Relaxed structures from a DFT study of the aqueous equilibrium [Ce(H2O)8]³⁺ + CHO2⁻ ⇌ [Ce(CHO2)(H2O)7]²⁺ + H2O; ligand, in any protonation state: formate

They can include metastable forms and fragments. Learned potentials proposed many of the starting structures.

A dissolved species (1 C, 1 Ce, 15 H and 9 O atoms, charge +2, doublet), relaxed in B3LYP-D4 in a continuum of water:
26
pbc="F F F"
Ce 0.172 -0.068 0.015
O 2.721 0.268 0.271
C 2.981 -0.052 -0.923
O 2.083 -0.406 -1.735
H 4.037 -0.021 -1.267
O 0.524 2.336 -0.945
O 1.13 -2.479 0.279
O -2.029 1.213 0.496
O -1.738 -1.824 -0.379
O -0.868 0.148 -2.358
O 0.72 1.543 1.988
O -0.6 -1.013 2.312
H -2.828 0.67 0.595
H 1.422 -2.907 -0.542
H 1.533 2.056 1.853
H -1.779 -2.56 0.251
H -0.227 0.397 -3.043
H -0.115 2.617 -1.618
H -0.585 -0.363 3.032
H -2.262 1.891 -0.158
H -2.641 -1.472 -0.42
H 0.547 -3.121 0.712
H 0.032 2.197 2.191
H 0.518 3.037 -0.275
H -1.487 -1.406 2.334
H -1.262 -0.682 -2.669

A dissolved species (1 C, 1 Ce, 13 H and 8 O atoms, charge +2, doublet), relaxed in B3LYP-D4 in a continuum of water:
23
pbc="F F F"
Ce 0.081 -0.116 -0.187
O 0.813 0.449 -2.577
C -0.092 -0.259 -3.105
O -0.922 -0.912 -2.411
H -0.16 -0.307 -4.213
O -1.524 1.853 -0.491
O 0.299 -2.593 0.399
O -0.106 0.109 2.351
O 2.577 -0.724 -0.052
O 1.377 2.06 0.301
O -2.273 -0.963 0.408
H -0.124 0.996 2.746
H -1.189 2.757 -0.379
H -2.74 -0.474 1.104
H 2.935 -0.942 0.823
H 2.243 1.928 0.718
H 1.135 -2.948 0.74
H -2.365 1.823 -0.008
H -0.789 -0.4 2.817
H 3.187 -0.067 -0.424
H -0.401 -2.999 0.935
H -2.89 -0.999 -0.34
H 0.926 2.726 0.844

A dissolved species (1 C, 1 Ce, 11 H and 7 O atoms, charge +2, doublet), relaxed in B3LYP-D4 in a continuum of water:
20
pbc="F F F"
Ce 0.134 -0.218 -0.004
O 0.242 2.281 -2.849
C 0.621 1.124 -3.119
O 0.659 0.145 -2.3
H 0.959 0.903 -4.155
O -0.148 -2.653 0.682
O -0.477 2.203 -0.276
O 2.473 -0.689 0.791
O -2.336 -0.706 -0.23
O -0.155 0.523 2.405
H -1.028 -2.96 0.955
H 0.474 -3.022 1.33
H -0.223 2.394 -1.226
H -0.018 2.857 0.273
H 3.023 -1.314 0.292
H 2.624 -0.892 1.729
H -2.928 0.053 -0.363
H -2.77 -1.266 0.435
H -0.624 1.355 2.583
H -0.502 -0.117 3.048

A dissolved species (1 C, 1 Ce, 15 H and 9 O atoms, charge +2, doublet), relaxed in B3LYP-D4 in a continuum of water:
26
pbc="F F F"
Ce 0.19 -0.053 0.014
O 2.791 0.323 -0.057
C 2.875 -0.137 -1.227
O 1.865 -0.559 -1.862
H 3.869 -0.176 -1.723
O 0.564 2.364 -0.881
O 1.343 -2.277 0.745
O -1.979 1.272 0.515
O -1.39 -2.033 -0.595
O -0.994 0.369 -2.273
O 0.92 1.378 2.04
O -0.893 -0.999 2.201
H -2.776 0.759 0.725
H 1.837 -2.739 0.049
H 1.725 1.896 1.882
H -1.582 -2.663 0.119
H -0.653 -0.192 -2.987
H -0.055 2.576 -1.597
H -0.841 -0.393 2.957
H -2.253 1.906 -0.168
H -2.254 -1.791 -0.963
H 0.734 -2.938 1.111
H 0.264 2.013 2.37
H 0.48 3.085 -0.238
H -1.833 -1.228 2.124
H -1.955 0.238 -2.281

A dissolved species (1 C, 1 Ce, 11 H and 7 O atoms, charge +2, doublet), relaxed in B3LYP-D4 in a continuum of water:
20
pbc="F F F"
Ce -0.223 -0.066 -0.092
O 0.965 -1.779 -1.566
C 0.549 -1.249 -2.635
O -0.172 -0.21 -2.627
H 0.822 -1.708 -3.609
O 1.929 1.214 -0.543
O -1.764 1.817 -0.787
O -2.148 -1.48 0.731
O 1.058 -1.504 1.559
O -0.091 1.436 1.963
H 1.394 -1.102 2.377
H 0.502 1.154 2.679
H -2.046 -1.98 1.557
H 2.489 0.863 -1.255
H -2.248 1.766 -1.627
H 0.089 2.381 1.834
H -3.038 -1.09 0.767
H 2.526 1.363 0.208
H 1.784 -2.052 1.217
H -2.374 2.226 -0.151

A dissolved species (1 C, 1 Ce, 11 H and 7 O atoms, charge +2, doublet), relaxed in B3LYP-D4 in a continuum of water:
20
pbc="F F F"
Ce 0.195 -0.282 0.077
O 2.152 1.032 0.421
C 2.571 2.198 0.115
O 1.927 3.056 -0.521
H 3.599 2.449 0.456
O 1.053 -2.189 -1.335
O -1.317 0.649 1.884
O -0.423 1.896 -1.031
O 0.028 -2.147 1.788
O -1.892 -0.757 -1.29
H -1.772 1.485 1.689
H -0.583 -2.877 1.592
H 1.005 -2.102 -2.301
H -2.259 -1.655 -1.285
H 0.406 2.448 -0.941
H -0.656 1.89 -1.973
H 0.755 -3.092 -1.138
H -2.65 -0.16 -1.184
H -0.147 -1.904 2.712
H -1.992 0.064 2.265

A dissolved species (1 C, 1 Ce, 15 H and 9 O atoms, charge +2, doublet), relaxed in B3LYP-D4 in a continuum of water:
26
pbc="F F F"
Ce 0.042 -0.055 -0.138
O 0.345 -1.459 1.824
C 0.805 -1.324 3.001
O 1.196 -0.253 3.516
H 0.859 -2.25 3.616
O 2.584 0.106 -0.359
O 0.361 2.299 -1.226
O -1.027 0.028 -2.5
O -1.974 -1.696 -0.14
O -2.071 1.264 0.557
O 0.823 1.602 1.647
O 0.914 -2.192 -1.304
H 3.02 -0.367 -1.086
H 2.983 0.99 -0.344
H 0.388 2.328 -2.195
H 1.153 2.777 -0.933
H -1.552 -0.753 -2.738
H -1.596 0.789 -2.698
H -2.241 -1.994 0.745
H -2.79 -1.385 -0.563
H -2.908 0.976 0.158
H -2.036 2.224 0.417
H 0.17 2.261 1.929
H 0.982 1.01 2.439
H 1.34 -2.064 -2.167
H 0.231 -2.864 -1.454

A dissolved species (1 C, 1 Ce, 15 H and 9 O atoms, charge +2, doublet), relaxed in B3LYP-D4 in a continuum of water:
26
pbc="F F F"
Ce 0.039 0.013 0.042
O -1.199 -0.906 -1.841
C -1.95 -0.471 -2.77
O -2.326 0.713 -2.914
H -2.297 -1.224 -3.512
O 1.573 -0.689 2.009
O 1.796 1.274 -1.348
O -1.867 0.359 1.722
O 1.748 -1.689 -0.931
O -0.822 -2.318 0.831
O -1.245 2.015 -0.864
O 0.733 2.142 1.394
H -0.707 2.769 -1.149
H -0.224 -2.835 1.395
H 2.045 2.157 -1.031
H -1.927 -0.245 2.479
H 0.135 2.366 2.126
H 1.695 -1.641 2.151
H 2.565 -1.793 -0.418
H 1.352 -0.325 2.881
H -1.068 -2.913 0.105
H 1.392 -2.587 -1.027
H -2.001 1.25 2.084
H 1.618 2.112 1.791
H -1.688 1.655 -1.687
H 2.632 0.811 -1.518

A dissolved species (1 C, 1 Ce, 17 H and 10 O atoms, charge +2, doublet), relaxed in B3LYP-D4 in a continuum of water:
29
pbc="F F F"
Ce -0.113 -0.243 0.008
O 1.196 3.289 -0.185
C 1.293 2.823 0.98
O 0.953 1.657 1.331
H 1.71 3.483 1.774
O -1.151 -0.645 -2.372
O 1.883 -1.065 1.45
O 1.649 0.885 -1.526
O -0.965 0.017 2.475
O 1.232 -2.079 -1.275
O -0.806 -2.632 0.764
O -1.16 1.972 -0.909
O -2.713 -0.382 0.111
H -0.506 -0.893 -3.053
H -1.564 0.171 -2.697
H 2.533 -1.59 0.957
H 2.373 -0.303 1.798
H 1.588 1.834 -1.27
H 1.435 0.852 -2.471
H -0.349 0.665 2.857
H -0.896 -0.77 3.038
H 0.688 -2.747 -1.722
H 1.816 -1.724 -1.964
H -0.088 -3.182 1.116
H -1.517 -2.685 1.422
H -0.441 2.627 -0.765
H -1.914 2.291 -0.39
H -3.114 -1.04 -0.479
H -3.053 -0.587 0.996

A dissolved species (1 C, 1 Ce, 15 H and 9 O atoms, charge +2, doublet), relaxed in B3LYP-D4 in a continuum of water:
26
pbc="F F F"
Ce 0.091 0.244 -0.033
O -2.152 0.299 0.976
C -3.022 -0.613 1.123
O -2.877 -1.814 0.788
H -3.986 -0.308 1.589
O -0.369 1.414 -2.273
O -0.114 -1.999 1.286
O -0.28 2.699 0.655
O 1.191 0.484 2.274
O 2.256 1.591 -0.53
O 1.827 -1.343 -1.102
O -1.292 -1.382 -1.513
H 2.808 1.253 -1.253
H -1.071 -2.198 1.175
H 2.739 -1.271 -0.779
H -1.919 -1.766 -0.859
H -0.471 0.84 -3.05
H -1.207 2.977 0.732
H 1.825 1.203 2.422
H 0.355 -2.744 0.879
H 1.592 -0.308 2.666
H 1.621 -2.292 -1.085
H 0.257 2.106 -2.541
H 2.856 1.68 0.228
H 0.152 3.38 0.115
H -0.81 -2.134 -1.889

A dissolved species (1 C, 1 Ce, 13 H and 8 O atoms, charge +2, doublet), relaxed in B3LYP-D4 in a continuum of water:
23
pbc="F F F"
Ce 0.05 -0.128 0.103
O -0.438 -2.534 0.831
C -1.159 -2.178 1.806
O -1.378 -0.962 2.068
H -1.612 -2.959 2.453
O 1.594 0.576 2.034
O 0.042 -1.531 -2.08
O -2.304 0.004 -0.895
O -1.026 1.98 1.118
O 0.702 1.779 -1.479
O 2.452 -0.837 -0.444
H 2.542 0.708 1.871
H 1.312 1.341 2.561
H -0.667 -2.194 -2.12
H -0.038 -1.024 -2.903
H -2.381 0.005 -1.863
H -2.866 0.732 -0.586
H -1.347 1.867 2.027
H -0.47 2.776 1.139
H 0.005 2.395 -1.756
H 1.197 1.565 -2.286
H 2.6 -1.145 -1.352
H 3.189 -0.237 -0.246

A dissolved species (1 C, 1 Ce, 11 H and 7 O atoms, charge +2, doublet), relaxed in B3LYP-D4 in a continuum of water:
20
pbc="F F F"
Ce -0.253 -0.217 0.001
O -2.15 0.088 -1.658
C -1.774 -0.879 -2.381
O -0.752 -1.566 -2.096
H -2.358 -1.13 -3.292
O -1.615 1.708 0.903
O 1.31 0.686 1.829
O 1.034 1.471 -1.373
O -1.108 -1.64 1.903
O 1.855 -1.556 -0.434
H 2.103 1.179 1.564
H 0.786 2.408 -1.322
H -1.44 -1.195 2.7
H 2.707 -1.221 -0.111
H -1.189 2.408 1.423
H -2.227 2.16 0.3
H 1.602 0.079 2.528
H 2.017 -1.863 -1.341
H 2.005 1.452 -1.364
H -0.554 -2.371 2.222

A dissolved species (1 C, 1 Ce, 13 H and 8 O atoms, charge +2, doublet), relaxed in B3LYP-D4 in a continuum of water:
23
pbc="F F F"
Ce 0.166 0.162 -0.12
O 1.215 0.232 2.061
C 0.915 -0.135 3.242
O -0.168 -0.65 3.594
H 1.697 0.024 4.017
O -1.647 -0.74 1.386
O 1.255 2.46 -0.241
O -1.141 -1.489 -1.594
O 1.199 0.375 -2.474
O -1.781 1.675 -0.786
O 1.632 -1.926 -0.147
H 0.906 -0.267 -3.14
H -1.664 -2.156 -1.122
H -1.998 -1.624 1.198
H 1.858 -2.307 0.717
H -2.601 1.239 -1.072
H 1.114 3.059 0.509
H -1.201 -0.791 2.283
H 1.117 2.999 -1.036
H 1.161 1.24 -2.913
H -1.757 -1.081 -2.225
H -1.615 2.372 -1.442
H 1.338 -2.672 -0.695

A dissolved species with 12 outer waters (1 C, 1 Ce, 41 H and 22 O atoms, charge +2, doublet), relaxed in B3LYP-D4 in a continuum of water:
65
pbc="F F F"
Ce 0.277 1.294 0.614
O 0.587 5.169 0.71
C 1.196 4.533 1.599
O 1.214 3.272 1.736
H 1.782 5.115 2.346
O -0.672 0.2 -1.572
O 2.523 0.479 1.668
O 2.075 1.663 -1.165
O -0.39 1.047 3.117
O 1.475 -2.434 -1.018
O 0.001 -1.263 1.01
O -0.512 3.264 -0.842
O -2.205 1.515 0.927
H 0.088 -0.111 -2.09
H -1.222 0.725 -2.209
H 2.847 -0.406 1.37
H 2.408 0.389 2.642
H 2.953 1.857 -0.76
H 2.21 0.918 -1.793
H 0.332 0.633 3.649
H -1.167 0.48 3.236
H 0.88 -1.969 -0.381
H 1.719 -1.762 -1.693
H 0.478 -1.673 1.768
H -0.903 -1.664 1.022
H -0.202 4.06 -0.334
H -1.484 3.341 -0.948
H -2.746 1.917 0.211
H -2.77 0.873 1.427
O -3.666 -0.313 2.287
H -3.299 -1.133 1.876
H -3.437 -0.373 3.227
O 4.274 2.183 0.413
H 3.786 1.584 1.025
H 5.108 1.729 0.222
O -2.496 -2.378 0.947
H -2.559 -2.347 -0.045
H -2.566 -3.312 1.196
O 2.316 -0.516 -2.876
H 3.244 -0.715 -3.084
H 1.879 -0.442 -3.74
O -2.327 -2.059 -1.722
H -1.714 -2.791 -1.984
H -1.736 -1.276 -1.628
O -2.414 1.36 -3.302
H -2.946 0.565 -3.574
H -2.109 1.781 -4.12
O 1.784 -0.12 4.256
H 2.187 -0.063 5.134
H 1.737 -1.077 4.016
O 1.557 -2.482 2.971
H 2.319 -2.521 2.346
H 1.381 -3.394 3.248
O -0.454 -3.994 -2.226
H -0.222 -4.133 -3.157
H 0.306 -3.491 -1.841
O -3.808 -0.921 -3.73
H -3.645 -1.365 -4.577
H -3.311 -1.451 -3.057
O 3.336 -2.051 0.95
H 2.811 -2.295 0.147
H 4.256 -2.297 0.771
O -3.238 2.858 -1.213
H -4.012 3.425 -1.346
H -3.094 2.361 -2.056

A dissolved species with 12 outer waters (1 C, 1 Ce, 41 H and 22 O atoms, charge +2, doublet), relaxed in B3LYP-D4 in a continuum of water:
65
pbc="F F F"
Ce 0.195 0.56 0.109
O 1.6 4.092 -0.458
C 1.942 3.633 0.665
O 1.603 2.509 1.127
H 2.597 4.265 1.306
O -1.375 -0.076 -1.902
O 2.393 -0.114 1.405
O 1.697 1.604 -1.776
O -0.069 0.974 2.657
O 1.538 -1.306 -1.248
O -0.497 -1.802 0.733
O -0.837 2.844 -0.708
O -2.334 0.671 0.97
H -0.917 -0.661 -2.553
H -1.607 0.735 -2.417
H 3.2 -0.528 0.996
H 2.674 0.742 1.767
H 1.725 2.559 -1.554
H 1.318 1.529 -2.695
H 0.704 1.497 2.919
H -0.151 0.239 3.311
H 1.759 -2.105 -0.713
H 2.406 -0.955 -1.544
H 0.082 -2.155 1.444
H -1.403 -2.155 0.882
H -0.055 3.447 -0.687
H -1.486 3.191 -0.046
H -2.961 0.264 0.333
H -2.491 0.175 1.806
O -1.725 2.316 -3.192
H -1.482 2.707 -2.315
H -2.576 2.7 -3.447
O -2.946 -1.015 3.117
H -3.131 -1.738 2.47
H -3.773 -0.866 3.6
O 2.452 -3.397 0.315
H 2.039 -3.313 1.198
H 2.39 -4.334 0.077
O 0.646 1.258 -4.243
H 0.496 0.291 -4.192
H -0.233 1.655 -4.065
O 0.237 -1.464 -3.604
H 0.083 -2.331 -4.007
H 0.796 -1.612 -2.801
O 3.899 0.034 -2
H 3.239 0.768 -1.957
H 4.153 -0.046 -2.932
O -3.097 -2.69 0.998
H -3.475 -2.166 0.25
H -3.35 -3.613 0.854
O -3.742 -0.866 -0.889
H -2.935 -0.675 -1.431
H -4.509 -0.69 -1.453
O 4.483 -1.424 0.303
H 3.947 -2.24 0.218
H 4.429 -0.99 -0.574
O -2.665 3.365 1.236
H -2.709 2.377 1.237
H -3.539 3.661 0.94
O 1.387 -2.338 2.718
H 0.742 -2.068 3.41
H 1.797 -1.493 2.423
O -0.533 -1.17 4.321
H -0.571 -1.062 5.283
H -1.471 -1.208 4.005

A dissolved species with 12 outer waters (1 C, 1 Ce, 39 H and 21 O atoms, charge +2, doublet), relaxed in B3LYP-D4 in a continuum of water:
62
pbc="F F F"
Ce -0.244 -0.118 -2.231
O -0.55 -0.46 -4.624
C -1.259 0.065 -5.541
O -2.098 0.978 -5.387
H -1.105 -0.339 -6.568
O 1.344 -0.951 -0.339
O 0.7 2.016 -1.221
O -1.559 0.086 -0.011
O 2.127 0.198 -3.23
O -0.896 -2.538 -1.802
O -2.235 1.281 -2.707
O -0.277 2.237 1.392
H -2.249 2.207 -2.347
H -0.077 -3.044 -1.601
H 0.324 2.186 -0.326
H -1.581 -0.819 0.395
H -1.134 2.733 1.398
H 1.482 -1.925 -0.467
H 2.767 0.464 -2.535
H 0.859 -0.866 0.498
H -1.397 -2.588 -0.953
H 2.517 -0.567 -3.681
H -1.019 0.648 0.573
H 0.364 2.802 1.851
H -2.281 1.329 -3.699
H 1.658 1.836 -1.058
O 1.44 -3.625 -0.702
H 1.418 -3.864 0.262
H 2.227 -4.052 -1.072
O 4.397 0.493 3.446
H 3.735 -0.203 3.222
H 3.973 1.036 4.127
O 1.396 -3.95 1.998
H 1.803 -3.098 2.281
H 0.489 -3.918 2.341
O 0.148 -0.204 2.857
H -0.58 -0.769 2.554
H -0.013 0.663 2.43
O 4.889 1.909 1.139
H 4.736 1.407 1.98
H 5.835 1.809 0.954
O -2.747 3.357 1.06
H -3.341 2.577 1.154
H -3.138 4.061 1.6
O -4.646 -1.964 0.999
H -4.596 -0.987 1.085
H -5.112 -2.263 1.795
O -1.986 -2.448 0.734
H -1.579 -2.947 1.458
H -2.958 -2.394 0.922
O 2.568 -1.426 2.558
H 1.707 -0.945 2.654
H 2.813 -1.292 1.628
O -2.256 3.765 -1.63
H -2.439 3.671 -0.665
H -1.358 4.128 -1.679
O -3.954 0.827 1.225
H -3.136 0.557 0.745
H -3.737 0.704 2.163
O 3.217 0.997 -0.821
H 3.857 1.313 -0.136
H 2.748 0.225 -0.438

A dissolved species with 12 outer waters (1 C, 1 Ce, 39 H and 21 O atoms, charge +2, doublet), relaxed in B3LYP-D4 in a continuum of water:
62
pbc="F F F"
Ce -1.07 0.178 -0.459
O -2.535 -1.035 -2.099
C -3.328 -0.701 -3.039
O -3.694 0.461 -3.308
H -3.72 -1.535 -3.663
O 0.826 -0.27 1.258
O 0.075 1.321 -2.465
O -2.763 0.614 1.396
O 0.532 -1.39 -1.634
O -1.58 -2.141 0.677
O -2.687 1.988 -1.346
O -0.289 2.515 0.483
H -2.197 2.765 -1.68
H -0.755 -2.495 1.085
H -0.017 2.296 -2.424
H -3.087 -0.154 1.922
H -0.833 2.7 1.282
H 0.929 -1.23 1.449
H 1.382 -1 -1.931
H 0.785 0.201 2.124
H -1.816 -2.797 -0.021
H 0.685 -2.341 -1.42
H -2.456 1.293 2.04
H 0.643 2.629 0.801
H -3.097 1.546 -2.137
H 1.035 1.118 -2.522
O 0.846 1.403 3.438
H 1.304 1.199 4.267
H 1.445 2.002 2.924
O 2.613 0.273 -2.335
H 3.352 0.203 -2.957
H 3.002 0.427 -1.438
O -3.55 -1.771 2.522
H -3.232 -1.961 3.418
H -2.832 -2.081 1.919
O -1.576 2.527 2.936
H -1.896 3.232 3.518
H -0.746 2.172 3.337
O 2.193 2.824 1.574
H 2.671 3.685 1.629
H 2.781 2.184 1.117
O 3.51 5.234 1.758
H 3.951 5.339 2.616
H 2.914 5.998 1.697
O 0.628 -4.047 -1.037
H 1.128 -4.643 -1.645
H -0.321 -4.124 -1.273
O -2.08 -3.641 -1.564
H -2.881 -4.179 -1.65
H -2.305 -2.74 -1.915
O 3.237 0.622 0.281
H 3.972 0.116 0.662
H 2.412 0.205 0.635
O 0.913 -3.014 1.45
H 1.041 -3.646 2.172
H 0.951 -3.529 0.606
O -0.683 3.902 -1.814
H -0.472 4.843 -1.909
H -0.481 3.65 -0.882
O 2.018 -5.686 -2.756
H 2.601 -5.194 -3.355
H 2.605 -6.319 -2.312
